First-principles data

r²SCAN gives an O atom (neighbours Ga at 1.85 Å (which has 3 O), Zn at 1.94 Å (4 O), In at 2.12 Å (6 O); 2.89 Å from the defect) at an O vacancy (charge 0; the missing O was bonded to 1 In, 1 Ga and 1 Zn; nearest metals Ga at 1.6 Å, In at 1.8 Å, Zn at 1.9 Å, Zn at 3.1 Å and Zn at 3.1 Å) in low-density amorphous InGaZnO4 (5.53 g/cm³) (remark: such values missed their lab check; a learned potential made the glass; includes a lasting rearrangement of the glass; the sign means little, as η is near 1) a C_Q (e²qQ/h) of ¹⁷O of 4.32 MHz and an EFG asymmetry parameter η of 0.88.